bare alpha-Al2O3 (0001), surface Al atom (bonded to 6 O; 0.6 Å below the adsorbate-free surface's top heavy atom) beside intact adsorbed AlEt3, θ = 0.73 nm⁻² by r2SCAN ΔSCF on r2SCAN+rVV10 geometries (remark: its lab check passed, but had no case like this; at best metastable, as a reacted form is lower) → ΔBE(Al 2p3/2) vs. the substrate peak 0.01 eV, initial-state contribution to the Al 2p3/2 core-level shift relative to the substrate peak -0.13 eV, relaxation contribution to the Al 2p3/2 chemical shift with respect to the substrate peak 0.14 eV